| Compound | System | Functional | Zn Bader charge (one atom, 2.8 Å from the defect center) [e] | Se Bader charge (one atom, 2.9 Å from the defect center) [e] | 2-atom average of the Zn net atomic charge (Bader) at 2.9 Å from the defect center [e] | 2-atom average of the Se net atomic charge (Bader) at 3.0 Å from the defect center [e] | 2-atom average of the Se net atomic charge (Bader) at 4.0 Å from the defect center [e] | 2-atom average of the Zn net atomic charge (Bader) at 4.1 Å from the defect center [e] |
|---|---|---|---|---|---|---|---|---|
| ZnSe | indium–vacancy complex (In_Zn–Vac_Se), charge state -1 | r2SCAN | 0.64 | -0.82 | 0.46 | -0.83 | -0.81 | 0.79 |